compound	case	theory	remark	result
OH-terminated α-cristobalite SiO2(101) with 4.9 single Si-OH groups per nm²	band of the O-H stretch of weakly hydrogen-bonded OH bonded to Si (the higher in wavenumber of 2 such; 2 modes per cell) at the reacting site before the step O-SiMe3* + WF6 → O-WF5* + SiMe3F (earlier: SiMe3(NMe2) binds at O-H and loses NMe2 as HNMe2), simulation cell of 1.6 nm²	r²SCAN+rVV10	not checked against measurements	IR intensity per cell with the field normal to the surface 1.6 km/mol
Si3N4 (amorphous, surface NH2: 4.3 nm⁻², surface NH: 4.3 nm⁻²)	band of the antisymmetric Hf-Cl stretch of Cl bonded to Hf (mixed with the Hf-N stretch of NH2 bonded to Hf and Si; one mode per cell) at the reacting site after the step N-H* + HfCl4 → N-HfCl3* + HCl, simulation cell of 1.2 nm²	rev-vdW-DF2	not checked against measurements; one small patch, and a learned potential made the glass; the product may have lower forms; less sure, as it couples to atoms that were held	IR intensity per cell with the field normal to the surface 14 km/mol
Si(111) with adsorbed H covering the rest of the surface	band of the Si-Cl stretch of Cl bonded to Si (one mode per cell) at the reacting site after the step SiHCl3(g) → SiHCl2* + Cl* (at two neighbouring top atoms (bare Si and bare Si)), simulation cell of 1.2 nm²	r²SCAN+rVV10	not checked against measurements; the product may have lower forms	IR intensity per cell with the field normal to the surface 7.6 km/mol
amorphous InGaZnO4 with a surface OH density of 6.9 nm⁻²	band of the Ga-O stretch of OH bonded to Ga (mixed with the Al-C stretch of CH3 bonded to Al; the higher in wavenumber of 2 such; 2 modes per cell) at the reacting site after the step O-H* + O-AlMe2* → (O)2AlMe* + CH4 (earlier: AlMe3 monomer binds at O-H and loses Me as CH4), simulation cell of 1.2 nm²	DFT-PBEsol	not checked against measurements; one small patch, and a learned potential made the glass; another conformer than in r2SCAN+rVV10; the product may have lower forms; rough, from few k-points	IR band intensity per simulation cell (sum over both field directions parallel to the surface) 300 km/mol
hydroxylated (0001) surface of α-Al2O3 at a bridging OH coverage of 15.3 nm⁻²	band of the bend of OH bonded to two Al (2 modes per cell) at the reacting site before the step O-H* + O-Hf(OH)3* → (O)2Hf(OH)2* + H2O (earlier: HfCl4 binds at O-H and loses Cl as HCl, then H2O replaces the grafted group's Cl with OH, releasing HCl (three times)), simulation cell of 1.4 nm²	DFT-PBEsol	not checked against measurements; rough, from few k-points	IR band intensity per simulation cell (sum over both field directions parallel to the surface) 560 km/mol
clean (0001) surface of ruthenium	band of the C-C stretch of CH bonded to two C and Ru (mixed with the skeletal bend at Ru bonded to two C and 9 Ru; bend of CH bonded to two C and Ru; the 3rd highest in wavenumber of 4 such; one mode per cell) at the reacting site after the step C5H5* → C5H4* + H* (earlier: Cp is adsorbed alone), simulation cell of 1.0 nm²	rev-vdW-DF2	not checked against measurements; the product may have lower forms	IR intensity per cell with the field normal to the surface 0.6 km/mol
adsorbate-free monoclinic HfO2(-111)	band of the antisymmetric Si-Cl stretch of Cl bonded to Si (one mode per cell) at the reacting site after the step SiCl4 → SiCl3* + Cl*, simulation cell of 1.3 nm²	DFT-PBEsol	not checked against measurements; the product may have lower forms; rough, from few k-points	IR band intensity per simulation cell (sum over both field directions parallel to the surface) 320 km/mol